dissociative electron capture by gaseous SeBr2 to give SeBr⁻ and atomic bromine was studied in r2SCAN-D4//ωB97X-D3(BJ) (remark: not checked against measurements), where its thermodynamic energy threshold E_thr at 0 K equals -0.29 eV.
the gas-phase dissociative ionization e⁻ + FeCpH(CO) → FeH(CO) + Cp⁺ + 2 e⁻ was studied in PBE0-D3(BJ)//ωB97X-D3(BJ) (remark: not checked against measurements), where its thermodynamic energy threshold E_thr at 0 K equals 11.22 eV.
Within PBE0-D3(BJ)//ωB97X-D3(BJ), the gas-phase ion-pair formation e⁻ + Cu(acac)(CO) → Cu(acac)⁻ + CO⁺ + e⁻ (acac: acetylacetonato) (remark: not checked against measurements) is found to have a thermodynamic energy threshold E_thr at 0 K of 15.21 eV.
the gas-phase dissociative ionization e⁻ + Rh(Me-amd)(CO)2 → Rh(Me-amd)(CO) + CO⁺ + 2 e⁻ (Me-amd: N,N'-dimethylacetamidinato) was studied in PBE0-D3(BJ)//ωB97X-D3(BJ) (remark: not checked against measurements), where its thermodynamic energy threshold E_thr at 0 K equals 16.27 eV.